{"formula": "non-crystalline In-Zn oxide of metal composition In:Zn = 5:1", "case": "In atom (bonded to 5 O; 3.37 Å from the defect) at interstitial H (charge +1; as a hydroxyl; nearest metals In at 2.6 Å, In at 2.6 Å, In at 2.6 Å, In at 2.8 Å and In at 3.4 Å)", "xc": "r²SCAN", "remark": "not checked against measurements; a learned potential made the glass; without the cell's charged background, about 0.2 eV higher per unit of positive charge; with the core hole its sign may differ", "initial-state indium 1s core-electron binding energy minus its mean value in the film without defects [eV]": 0.04, "initial-state In 1s core-level binding energy shift relative to the same atom in the defect-free structure [eV]": 0.09}
{"formula": "cubic hafnium nitride (HfN)", "sg": "Fm3̄m", "case": "vacancy-mediated calcium diffusion, substituting for Hf, as a complex with a vacant Hf site", "xc": "RPBE on r2SCAN geometries", "remark": "the same calculation in r2SCAN missed its lab check", "activation energy of diffusion at a fixed vacancy concentration [eV]": 4.38}
{"formula": "Al(C2H5)3 adsorbed on Al/Ni-terminated NiAl(110) precovered with 0.6 iPr-amd per nm²", "case": "1.64 nm² cell, iPr-amd: N,N'-diisopropylacetamidinate", "xc": "optB88-vdW//rev-vdW-DF2", "remark": "the same calculation in rev-vdW-DF2 missed its lab check on clean surfaces; the clean surface's cell may differ in width", "change in adsorption energy relative to the clean surface (positive = weaker binding) [eV]": -0.18}
{"formula": "the reaction SiH3N(CH3)2* → N(CH3)2* + SiH3* on Ni/Si-terminated NiSi(111) precovered with 3.5 N(CH3)2 per nm²", "case": "1.16 nm² cell", "xc": "harmonic transition-state theory on rev-vdW-DF2", "remark": "this method missed its lab check on clean surfaces' barriers; an adsorbed state may be short-lived; the barrier may be far too high, as the path may not begin at the reactant's lowest pose; the layer rearranges into a higher form than its reference, and a lower one may exist; getting through the layer probably has a higher barrier; may be too fast, as any rise to the separated fragments isn't counted", "log10 k_fwd (s⁻¹) at 200 °C": 2.1, "log10 k_fwd (s⁻¹) at 300 °C": 3.4, "log10 k_fwd (s⁻¹) at 400 °C": 4.4}
{"formula": "intermediate of the gas-phase silylation Ta(N(CH3)2)5 + SiH2Cl2 → Ta(N(CH3)2)4(SiHCl2) + HN(CH3)2", "case": "singlet state, with the old Ta-N and the new H-N as its only reacting bonds", "xc": "ωB97X-D3(BJ)", "d(H–N) for the bond formed by the reaction [angstrom]": 1.03, "H-N MBO (bond formed on reaction)": 0.88}
{"formula": "a-SiO₂-coated a-InGaZnO₄ (model structure 2)", "case": "O vacancy with added F (charge +1; 1.9 Å into the amorphous InGaZnO4 from the interface; nearest its centre are F at 0.0 Å, Zn at 2.2 Å and In at 2.3 Å) in a stack", "xc": "PBEsol on HSE06 geometries", "remark": "atoms' shifts narrowly missed their lab check; one small model of the interface", "initial-state O 1s core-electron binding energy shift (ΔCEBE) induced by the defect on one atom lying 2.7 Å from its centre, the higher in value of 2 classes at that radius [eV]": 0.32, "defect-induced O 1s core-level binding energy shift (initial-state approximation, mean of 2 atoms at 2.8 Å from the defect centre) [eV]": 0.33, "defect-induced O 1s core-level binding energy shift (initial-state approximation, mean of 2 atoms at 2.9 Å from the defect centre) [eV]": 0.21, "defect-induced initial-state O 1s CLS of a single atom at 3.0 Å from the centre of the defect [eV]": 0.28, "initial-state ΔBE(O 1s) due to the defect (single atom, lower ΔBE of 2 site types 3.1 Å from defect center) [eV]": 0.10, "initial-state O 1s core-electron binding energy shift (ΔCEBE) induced by the defect on one atom lying 3.1 Å from its centre, the higher in value of 2 classes at that radius [eV]": 0.44}
{"formula": "2H-WSe₂", "case": "V_{Se}-Hᵢ pair, 2H polytype, at the measured lattice, charge 0, Cs symmetry, local vibrational mode: the highest of 3", "xc": "RPBE", "harmonic frequency ω [cm^-1]": 1178}
{"formula": "cubic intermetallic Ni₃Al", "sg": "Pm3̄m", "case": "randomly placed Al atoms on Ni sites, defect site fraction 5.8/100 overall, 8% on Ni sites, spin-polarized with FM initial guess", "xc": "LDA on PBEsol geometries", "remark": "any ferromagnetism of this host is weak, and may not be real", "site-averaged absolute magnetic moment [μ_B]": 0.00, "maximum absolute atomic magnetic moment [μ_B]": 0.01}
{"formula": "Zn substitution for Si at the (131) TB of C54 TiSi₂", "case": "Si replaced by the solute 0.5 Å from the plane of the boundary, one solute every 0.73 nm², axes a, b, c in order of increasing length", "xc": "r²SCAN", "remark": "not checked against measurements", "segregation energy E_seg (zero: solute substituting in bulk TiSi₂, negative: bound) [eV]": -0.54}
{"formula": "hydroxylated α-Al2O3(0001), with 15.3 bridging OH per nm²", "case": "reaction O-H* + Ti(C5Me5)(OMe)3 → O-Ti(C5Me5)(OMe)2* + MeOH (first ligand exchange), 1.37 nm² cell", "xc": "r2SCAN+rVV10", "Hirshfeld charge on the reacting Ti atom in the transition state [e]": 0.91}
{"formula": "non-crystalline Ga-Zn oxide of metal composition Ga:Zn = 1:2", "case": "Ga atom (bonded to 4 O; 4.00 Å from the defect) at interstitial H (charge -1; as a hydroxyl; nearest metals Ga at 2.4 Å, Zn at 2.5 Å, Zn at 2.5 Å, Zn at 2.7 Å and Zn at 2.7 Å)", "xc": "r²SCAN", "remark": "such values missed their lab check; a learned potential made the glass; metals trap two of the electrons, and in HSE06 such forms are almost never as stable as charge +1; includes a lasting rearrangement of the glass", "⁷¹Ga C_Q [MHz]": -20.7, "quadrupole asymmetry parameter η": 0.55}
{"formula": "In-Ga-Zn oxide (amorphous, 1:4:1 metal atomic ratio)", "case": "O atom (bonded to 2 Ga and 1 Zn; to 2 Ga and 2 Zn without the defect; 2.70 Å from the defect) at interstitial H (charge -1; as H on metal; nearest metals In at 1.9 Å, Ga at 1.9 Å, Zn at 2.6 Å, Ga at 2.8 Å and Zn at 3.1 Å)", "xc": "LAK on r2SCAN geometries", "remark": "such values missed their lab check; a learned potential made the glass; usually not the lowest form at this charge; includes a lasting rearrangement of the glass", "C_Q (e²qQ/h) of ¹⁷O [MHz]": 5.01}